Simulation summary

Within HSE06, the complex formed by a zinc atom occupying a tin lattice site and a zinc atom occupying a tin lattice site in rutile tin dioxide (charge -3, spin 1/2, about Cs symmetry, nucleus: Sn with 6 O at 2.01 to 2.10 Å, 3.69 Å from the atom with the most spin) (remark: the isotropic part lacks core polarization) is found to have a principal ¹¹⁹Sn hyperfine value (smallest in size) of 9.04 MHz, a principal ¹¹⁹Sn hyperfine value (middle in size) of 10.2 MHz and a principal ¹¹⁹Sn hyperfine value (largest in size) of 10.6 MHz.